Calculated properties

1. PtGe2, (100) surface slab, ≈12 Å thick, Ge → Al substitution at the outermost Ge sites: LDA density of electronic states g(E) within roughly 0.2 eV on either side of the Fermi level 0.527 states/eV per atom
2. Heusler Co2MnGa(110) slab in Fm-3m, film 6.0 angstroms in thickness: PBEsol density of electronic states g(E) within roughly 0.2 eV on either side of the Fermi level 0.973 states/eV per atom, spin polarization near the Fermi level 2.65 %, highest spin moment of any atom 3.082 Bohr magnetons
3. RuRh(001) slab in C2/m, film 18.5 angstroms in thickness: PBE density of electronic states g(E) within roughly 0.2 eV on either side of the Fermi level 1.332 states/eV per atom
4. TaAl3, (100) surface slab, ≈8 Å thick, Al → Ga substitution at the outermost Al sites: PBE density of electronic states g(E) within roughly 0.2 eV on either side of the Fermi level 0.577 states/eV per atom
5. TiReSi in P-62m, (10-10) surface, 19.7 Å film: r2SCAN density of electronic states g(E) within roughly 0.2 eV on either side of the Fermi level 0.444 states/eV per atom
6. TaNbTc2, (110) surface slab, ≈9 Å thick, Ta → Zr substitution at the outermost Ta sites: rev-vdW-DF2 density of electronic states g(E) within roughly 0.2 eV on either side of the Fermi level 0.948 states/eV per atom
7. VPtNi in Imm2: r²SCAN+SOC density of electronic states g(E) within roughly 0.2 eV on either side of the Fermi level 0.800 states/eV per atom, average band velocity magnitude at E_F 3.566 10⁵ m/s
8. RuIr2Si6 in I4/mmm: rVV10 density of electronic states g(E) within roughly 0.2 eV on either side of the Fermi level 0.465 states/eV per atom